{"formula": "freestanding (010)-oriented ZrO₂ thin film 6 cation layers thick, cut from the ferroelectric orthorhombic Pca2_1 phase", "case": "P ∥ c, bare 2×1 slab cell, 2 La-for-Zr substitution(s) and 1 O vacancy per 54 Å², dopants mid-film", "xc": "one-shot HSE06 on r2SCAN+rVV10 orbitals and geometries", "remark": "not checked against measurements; the doped film is only metastable; the k-mesh can miss a band edge", "ionization energy of the surface with the higher vacuum level [eV]": 8.77, "ionisation energy on the lower-vacuum-level side [eV]": 8.12, "electron affinity of the surface with the higher vacuum level [eV]": 4.33, "E_vac − E_CBM on the side where the vacuum level is lower [eV]": 3.68, "calculated bandgap energy (counting any surface states) [eV]": 4.4}
{"formula": "free-standing α-Al₂O₃ in the corundum structure (R3̄c, (0001) slab, thickness = 7 cation layers)", "case": "clean 2×2 slab cell, 1 Sc replacing Al per 78 Å² cell, dopants in the surface cation layer, indices w.r.t. the 4.8 × 4.8 × 13.0 Å cell", "xc": "r2SCAN+rVV10", "remark": "not checked against measurements; the k-mesh can miss a band edge", "ionization energy of the surface near the dopants [eV]": 5.69, "VBM depth below the far-side vacuum level [eV]": 6.63, "surface electron affinity on the side of the slab closer to the dopants [eV]": 1.23, "far-side electron affinity [eV]": 2.16, "calculated bandgap energy (counting any surface states) [eV]": 4.5}
{"formula": "freestanding (1̄11)-oriented monoclinic Hf₀.₅Zr₀.₅O₂ (P21/c) thin film with a thickness of 6 cation layers", "case": "Hf and Zr in alternate planes, bare, doped with 1 Ta for Hf and 1 N for O per 44 Å² cell, dopants in the second cation layer", "xc": "r2SCAN+rVV10", "remark": "not checked against measurements; the k-mesh can miss a band edge", "ionization energy of the surface near the dopants [eV]": 6.91, "VBM depth below the far-side vacuum level [eV]": 6.83, "surface electron affinity on the side of the slab closer to the dopants [eV]": 3.01, "far-side electron affinity [eV]": 2.93, "calculated bandgap energy (counting any surface states) [eV]": 3.9}
{"formula": "free-standing (110)-cut membrane of rutile-structured GeO₂ (P42/mnm) comprising 6 cationic layers", "case": "2×1 cell, bare, 2 Y on Ge sites and 1 O vacancy per 36 Å² cell, dopants in the outermost cation layer", "xc": "one-shot HSE06 on r2SCAN+rVV10 orbitals and geometries", "remark": "not checked against measurements; the k-mesh can miss a band edge", "ionization energy of the surface near the dopants [eV]": 8.46, "VBM depth below the far-side vacuum level [eV]": 9.06, "surface electron affinity on the side of the slab closer to the dopants [eV]": 5.08, "far-side electron affinity [eV]": 5.68, "calculated bandgap energy (counting any surface states) [eV]": 3.4}